First-principles data

Q: What does HSE06 give for CdInAlSe4 (I-4)?
A: The calculated energy band gap is 2.35 eV.

Task: estimate the r²SCAN+rVV10 result for the (100) orthorhombic Ca₂GaSbS₅ surface (Pnma, no. 62) (remark: perhaps lowered by a distortion).
Answer: surface energy 0.36 J/m2

Q: What does r2SCAN give for Na3BiO4 (P2/c)?
A: The shear modulus of elasticity is 45 GPa and the Young's modulus E is 111 GPa.

Task: estimate the r2SCAN result for orthorhombic BaSr₂O₃ (Immm, no. 71).
Answer: formation energy per atom -2.85 eV per atom

Q: What does r2SCAN give for monoclinic Li₅NbO₅ (C2/m, no. 12)?
A: The bulk modulus K is 108 GPa.

Task: estimate the r²SCAN+rVV10 result for wurtzite InAs (P63mc).
Answer: shear modulus of elasticity 28 GPa and Young's modulus E 73 GPa
In the lab, InAs (F-43m) shows a Young's modulus of 76 GPa (polycrystal). In the lab, InAs (zincblende, F-43m) shows a shear modulus of 31.4 GPa (isotropic polycrystal average).

Task: estimate the r2SCAN result for the (121) tetragonal Ag₂GaBS₄ surface (I4̄, no. 82).
Answer: surface energy 0.53 J/m2

Task: estimate the r2SCAN result for monoclinic Fe₃Ir₈ (C2/m, no. 12).
Answer: net spin moment 0.29 μ_B/atom

Q: What does r²SCAN+U give for tetragonal Sr₁₆Fe₁₆O₄₇ (I4/mmm, no. 139)?
A: The mass density is 5.51 g/cc, the E_compound − E_competing phases is 4 meV per atom and the DOS(EF) is 0.09 per eV per atom.

Q: What does PBEsol+DMFT at 600 K with a fixed double counting give for CrMn2B4 (Immm)?
A: The spectral weight on magnetic ions normalised to the total at the poorer edge of the DMFT energy gap, assigned 0 if there is no gap or a broad band sets it is 0.00 % and the DMFT average long-lived local moment per Mn atom is 1.49 μ_B.

Q: What does r2SCAN give for the (101̄0) hexagonal Pt₂Bi₃ surface (P6₃/mmc, no. 194)?
A: The work function φ is 4.15 eV.

Q: What does r2SCAN give for the (112̄2) hexagonal V₅Si₃N surface (P6₃/mcm, no. 193)?
A: The work function φ is 4.38 eV.